Calculated properties

Crystal; Symmetry; Case; Theory; Result
Al4N3P; P-43m; +2.25% biaxial strain in the (001) plane; PET-MAD-S 1.6 (machine-learned potential); "κ_l,avg (300 K) 77.34 W/(m·K); phonon thermal conductivity perpendicular to the c-axis at 300 K 78.48 W/(m·K); κ_ph ∥ c at 300 K 75.06 W/(m·K); average lattice thermal conductivity of the isotopically pure crystal at 300 K 77.36 W/(m·K)"
Ga6P5Sb; #156; -; PBEsol; "lowest Γ-point phonon frequency excluding acoustic modes (imaginary reported as negative) 35.62 cm⁻¹; κ_l,avg (300 K) 22.48 W/(m·K); phonon thermal conductivity perpendicular to the c-axis at 300 K 29.01 W/(m·K); average lattice thermal conductivity of the isotopically pure crystal at 300 K 23.44 W/(m·K)"